Simulation summary

Crystal & Symmetry & Method & V/N [Å³/atom] \\
\hline
Rb$_{3}$CrPu$_{2}$Se$_{6}$ & C2/m & r2SCAN+rVV10 & 29 \\
SrMgZn2 & P63/mmc & r2SCAN meta-GGA & 25 \\